DFT results

Crystal  Case  Method  Remark  Result
initially bare Si(100), with buckled dimers (p(2×2)), after adding 10.2 Cl per nm²  one impact of a neutral 15 eV Ar atom, incident along the normal, aimed at a point 0.1 Å from the highest Si atom, on a line that passes 1.85 Å from Cl 1.0 Å above the top and 0.10 Å from Si at the top, slab at 0 K, depths below the host's highest atom, negative above it  r²SCAN molecular dynamics  one trajectory, not a mean  nearest-neighbor distance of the projectile at t = 70.7 fs 2.70 Å; nearest-neighbor distance of the projectile at t = 94.7 fs 3.35 Å; nearest-neighbor distance of the projectile at t = 118.7 fs 4.28 Å
NH2- and NH-containing a-Si3N4 in a rearranged atomic configuration  one impact of a neutral 25 eV O atom, incident along the normal, on a line that passes 1.12 Å from N 4.2 Å below the top and 0.41 Å from Si 5.2 Å below the top, slab at 0 K, depths below the host's highest atom, negative above it  r²SCAN molecular dynamics  one trajectory, not a mean; a learned potential made the glass  nearest-neighbor distance of the projectile at t = 22.2 fs 1.74 Å; nearest-neighbor distance of the projectile at t = 25.7 fs 1.32 Å; nearest-neighbor distance of the projectile at t = 31.1 fs 1.15 Å; nearest-neighbor distance of the projectile at t = 37 fs 1.70 Å; nearest-neighbor distance of the projectile at t = 65.2 fs 1.52 Å; nearest-neighbor distance of the projectile at t = 123.9 fs 1.39 Å